First-principles data

SiH3(NMe2) adsorbed on bare Ru(0001), coverage 0.99 per nm², reacted: split into SiC2H6N (on Ru) and 3 × H (on Ru), 3 Si-H bonds opened
functional: r²SCAN+rVV10
remark: this method missed its lab check
E_ads for reactive adsorption from the gas phase (negative if exothermic): -4.33 eV

gas-phase reaction SnH(NMe2)3 → SnH(NMe2)2 + NMe2
functional: a collision-limit estimate on r²SCAN-D4//PBE0-D3(BJ)
remark: not checked against measurements
log10(k∞,max/s⁻¹) at 200 °C: -1.7
log10(k∞,max/s⁻¹) at 300 °C: 2.2
log10(k∞,max/s⁻¹) at 400 °C: 4.9

bare AlN(10-10) surface, surface Al atom (bonded to 3 N, and to C of the adsorbate; 0.1 Å above the adsorbate-free surface's top heavy atom) beside intact adsorbed GaMe3, θ = 1.08 nm⁻²
functional: PBEsol ΔSCF on r²SCAN+rVV10 geometries
remark: its lab check passed, but had no case like this; partly dissociated, with a bond stretched by over 18%; at best metastable, as a reacted form is lower
Al 2p3/2 chemical shift referenced to the substrate's own Al 2p3/2 line: 0.02 eV

wurtzite gallium nitride (P6_3mc), P at the Ga position, under the most favourable growth conditions for the dopant, Δμ_P = -0.78 eV and Δμ_Ga = -0.27 eV relative to the elemental phases
functional: r²SCAN with HSE06 band edges + a hydrogenic model with r²SCAN's band mass
remark: not checked against measurements
formation energy at the VBM for charge state +1: 0.66 eV
formation energy at the VBM for charge state 0: 3.85 eV

Mo (Im-3m), Os on Mo's site at the coherent twin boundary on (112)
functional: r2SCAN
osmium Bader net charge at the nearest site to the fault plane: -1.19 e
dNN(Os), site closest to fault plane: 2.723 Å
QTAIM charge of Os at a site remote from the fault: -1.23 e
dNN(Os) far from the fault: 2.736 Å
relaxation volume at a bulk-like site far from the fault plane: -1.5 Å^3

bare Si(100) p(2×2) surface with tilted dimers, C atom (in CH3Zn; bonded to 3 H and Zn) of reacted ZnMe2 (split into CH3Zn (on Si) and CH3 (on Si)), θ = 0.85 nm⁻²
functional: r²SCAN ΔSCF on r²SCAN+rVV10 geometries
remark: not checked against measurements; other products may be lower
core-level C 1s binding-energy shift (relative to C bonded to 3 H and Zn in gaseous ZnMe2): -1.03 eV
initial-state part of the C 1s shift (relative to C bonded to 3 H and Zn in gaseous ZnMe2): 0.60 eV
final-state (screening) part of the C 1s shift (relative to C bonded to 3 H and Zn in gaseous ZnMe2): -1.63 eV

Nb (niobium) (Im-3m), substrate-free layer, 3.05 nm thick, parallel to the (110) plane, 13 atomic layers thick, [1-1-1] transport direction, T = 300 K
functional: PBEsol on rescaled r²SCAN geometries
remark: not checked against measurements
ballistic electrical conductance per unit transverse length: 58.7 G₀/nm
ballistic conductance normalised to cross-sectional area: 1.51 ×10¹⁵ S/m²
ratio of ballistic conductance per cross-sectional area to that of the bulk: 0.785
fraction of bulk conductivity at the same constant scattering time: 0.659

gas-phase reaction V(OiPr)4 + H2O → V(OH)(OiPr)3 + iPrOH
functional: transition-state theory on ωB97M-V//PBE0-D3(BJ)
remark: not checked against measurements; the saddle lies below the separated products; the barrier from the reactants' complex may be much higher
log10(k′/s⁻¹), with k′ the pseudo-first-order rate constant at 100 Pa co-reactant and 200 °C: -0.4
log10(k′/s⁻¹), with k′ the pseudo-first-order rate constant at 100 Pa co-reactant and 300 °C: 0.1
log10(k′/s⁻¹), with k′ the pseudo-first-order rate constant at 100 Pa co-reactant and 400 °C: 0.4

Cl substituting for Ni at the metastable form of the coincidence interface of NiAl(110) with N-terminated wurtzite AlN(000-1), one solute atom per 0.93 nm², matched at 8:11 surface cells, rotated by 12.4°, AlN strained by 3.7% and -2.7%
functional: PBEsol
remark: the same calculation in r2SCAN missed its lab check; an idealized interface, with no sites tried inside the AlN; the clean interface may be only metastable; the conductor would break within itself first; the fracture surfaces are metastable
solute-induced change in the work of separation per solute atom in the Rice-Wang model, solute on the NiAl side after fracture (negative = embrittling): -2.63 eV

amorphous form of InGaZnO4, O atom (bonded to 1 Ga and 2 Zn; 2.69 Å from the defect) at an O vacancy holding one H (charge +1; as H on metal; the missing O was bonded to 1 In, 1 Ga and 1 Zn; nearest metals Ga at 1.7 Å, Zn at 2.1 Å, In at 2.3 Å, Zn at 2.8 Å and Zn at 3.0 Å)
functional: r2SCAN
remark: not checked against measurements; a learned potential made the glass; without the cell's charged background, about 0.2 eV higher per unit of positive charge; with the core hole its sign may differ
O 1s binding energy shift without final-state effects, relative to the O average in the defect-free film: 0.11 eV
initial-state ΔBE(O 1s) vs. the same atom without the defect: 0.10 eV

NiSi2 (nickel disilicide) (Fm-3m), substrate-free layer, 4.97 nm thick, parallel to the (111) plane, slab of 48 atomic layers cleaved to leave Si 0.78 Å above the underlying Ni plane on each face
functional: RPBE on rescaled r²SCAN geometries
remark: this method missed its lab check on elements' work functions
Φ: 4.50 eV

WSi2 (tungsten disilicide) (I4/mmm), off-center O on the Si site
functional: PBEsol + defect scattering theory
remark: not checked against measurements; only the initial slope, as a whole at.% may add far less; may not be converged with the cell's size
Δρ0,avg/c in the dilute limit: 66.0 μΩ cm per at.%

anatase titanium dioxide (I4_1/amd), Y at the Ti position, charge +1, spin 1, about D2d symmetry, nucleus: Y with 6 O at 2.14 to 2.33 Å, part of the defect, 2.33 Å from the atom with the most spin
functional: r²SCAN on HSE06 geometries
remark: a lower, rearranged state exists
∫(ρ↑ − ρ↓) dV over the atom's Voronoi cell: -0.004 electrons

free pair of neutral oxygen and hafnium atoms, spin treatment: unrestricted, state: lowest found
functional: scalar-relativistic r²SCAN
expectation value of S² at a separation of 0.5 Å: 2.00
expectation value of S² at a separation of 0.6 Å: 1.01
expectation value of S² at a separation of 0.7 Å: 1.01
expectation value of S² at a separation of 0.8 Å: 1.01
expectation value of S² at a separation of 0.9 Å: 2.00
expectation value of S² at a separation of 1 Å: 2.00

wurtzite AlN with Y on 8.33% of the cation sites, with the dopants filling adjacent basal planes in turn, stress-free, Al44Y4N48 cell
functional: PBEsol
remark: not checked against measurements
a: 3.167 Å
c lattice parameter: 5.056 Å

baddeleyite-type hafnium oxide, F at the O position next to a H interstitial defect, O site in a shell of 3 Hf, mean radius 2.08 Å, charge states -1 and -2 with net moments of 1 μB and 0 μB respectively, the -2 state being metastable
functional: HISS
remark: one charge is never the lowest (negative U); such values missed their lab check
E_abs for electron photoemission to the conduction band from q = -2 (vertical): 0.99 eV

gaseous ZnMe(O2CH), name: (formato)(methyl)zinc
functional: ωB97M-V without VV10//ωB97X-D3(BJ)
μ: 0.17 D

amorphous Si3N4 with 4.3 NH2 and 4.3 NH per nm², reaction [C5H7O2]* + Ru(dmbd)(CO)3 → [C5H7O2]Ru(dmbd)(CO)2* + CO (Ru(dmbd)(CO)3 = tricarbonyl(2,3-dimethylbutadiene)ruthenium) at a full inhibitor layer of acetylacetone (enol) (bound by Hacac + NH2* → C5H7O2* + NH3; 3.4 per nm²), 1.16 nm² cell
functional: r²SCAN+rVV10
remark: an unconfirmed saddle; one patch of a glass that a learned potential made; the slab has a lower form
transition-state Bader charge of the reacting O atom: -1.20 e
transition-state Bader charge of the reacting Ru atom: 0.90 e
transition-state Bader charge of the reacting C atom: 1.07 e

clean TiN(100) versus amorphous SiO2 with a surface OH density of 4.1 per nm², initial uptake of bis(ethylbenzene)molybdenum after the inhibitor trimethoxy(propyl)silane (100 Pa; a full layer wherever it stays), P_prec = 10 Pa
functional: transition-state theory on optB88-vdW//r²SCAN+rVV10 (no better than guessing on published processes)
remark: r2SCAN+rVV10 missed its lab check on sticking probabilities; first steps on ideal surfaces, not a film's selectivity; one patch of a glass that a learned potential made; the slab has a lower form; this approach missed its lab check on selectivity; uptake on SiO2 is rough; uptake on TiN(100) may be too high
log10 of the uptake rate ratio, TiN(100) versus SiO2, 250 °C: 20.6
log10 of the uptake rate ratio, TiN(100) versus SiO2, 350 °C: 17.3

HF2⁻ attack on the germanium model cluster Ge(GeH3)(OH)2-H in water with cleavage of the Ge–H bond, extra explicit waters: 3, etchant: 1 M, mechanism: direct (no adduct), path: alternative to the lowest found
functional: r²SCAN-D4/SMD//B3LYP-D4
remark: this method missed its lab check; ωB97M-V's barriers for Ge and SiGe are far above those from measured etch rates
maximum Gibbs energy rise from the reactants or any minimum to a later transition state at 25 °C: 98.1 kJ/mol

the reaction (Cp)* → cyclo[CCHCHCHCH]* + H* on Rh(111)
functional: r²SCAN+rVV10//rev-vdW-DF2
remark: not checked against measurements; the slab's lower magnetic state isn't used
surface reaction energy ΔE, each adsorbate in its own cell: 0.66 eV

silanol-terminated α-cristobalite SiO2(101) (4.9 single silanols/nm²) with 0.6 OH/nm² replaced by F, simulation cell with a 1.63 nm² cross-section parallel to the surface
functional: rev-vdW-DF2//r²SCAN+rVV10
vacuum level shift relative to the unmodified surface, referenced to the electrostatic potential deep in the slab: 0.06 eV

the gas-phase dissociative electron attachment e⁻ + MoClI → MoCl + I⁻
functional: B2GP-PLYP-D3(BJ)//ωB97X-D3(BJ)
remark: not checked against measurements
Eth (thermochemical, 0 K): -0.16 eV

clean copper (111) surface, reaction C2H5O* → C2H4O + H* at a full inhibitor layer of ethanol (bound by EtOH → C2H5O* + ½ H2; 4.7 per nm²), cell footprint 1.48 nm²
functional: optB88-vdW//r²SCAN+rVV10
remark: r2SCAN+rVV10 missed its lab check on layers' densities and losses
energy barrier: 1.06 eV
reaction energy with products adsorbed: 0.69 eV
energy of reaction to the separated products: 1.08 eV
desorption energy E_des of the gas-phase product: 0.39 eV